Simulation summary

Formula, Symmetry, Case, Method, Surface energy per unit area [J/m2]
tetragonal In₃Y₂(210) surface, P4/mbm, -, r2SCAN meta-GGA, 1.0
cubic Sc₄Sn₃(100) surface, I-43d, -, GGA-PBEsol, 1.3
double perovskite CaO₆Sr₂Te(11-1) surface, -, -, r2SCAN meta-GGA, 1.2
BaAg2GeS4, I-42m, (211) surface, r2SCAN meta-GGA, 0.5